First-principles data

Formula  Case  Functional  Remark  Result
gas-phase reaction Ir(acac)3 + HF → IrF(acac)2 + Hacac  acac: acetylacetonato  ωB97M(2)//PBE0-D3(BJ)  not checked against measurements  reaction enthalpy at 298 K 192.8 kJ/mol
amorphous InGaZnO<sub>4</sub>  O atom (neighbours Zn at 1.95 Å (which has 4 O), In at 2.18 Å (5 O), In at 2.21 Å (4 O), In at 2.26 Å (5 O); 3.16 Å from the defect) at an O vacancy (charge +1; the missing O was bonded to 2 In and 1 Zn; nearest metals In at 1.9 Å, In at 2.2 Å, Zn at 2.5 Å, Ga at 3.4 Å and Ga at 3.6 Å)  HSE06 on r2SCAN geometries  a learned potential made the glass; this form is never the stable one in HSE06  net s spin on the atom (in its PAW sphere) 0.004 electrons; net p spin on the atom (in its PAW sphere) 0.036 electrons